{"compound": "monolayer H-MoTe2 on a polar monolayer of α-In2Se3", "system": "2×2 on √3×√3 cells, rotated by 30°, the polar layer strained to fit, the polar layer's dipole towards H-MoTe2, which lies on its fourfold side", "method": "r2SCAN+rVV10", "remark": "not checked against measurements", "energy per unit area required to separate the layers [meV Å⁻²]": 14.23, "interlayer separation measured between the facing planes of atoms [Å]": 3.680, "electron transfer from the polar layer to H-MoTe2 [×10¹² cm⁻²]": -1.57}